First-principles data

crystal  case  theory  remark  nuclear quadrupole coupling constant C_Q of ⁷¹Ga [MHz]
amorphous In-Ga mixed oxide with a molar In-to-Ga ratio of 1:2  Ga atom (bonded to 5 O; 3.67 Å from the defect) at interstitial H (charge -1; as a hydroxyl; nearest metals Ga at 2.3 Å, In at 2.5 Å, In at 2.5 Å, In at 2.8 Å and Ga at 3.1 Å)  LAK on r2SCAN geometries  such values missed their lab check; a learned potential made the glass; metals trap two of the electrons, and in HSE06 such forms are almost never as stable as charge +1; includes a lasting rearrangement of the glass  10.9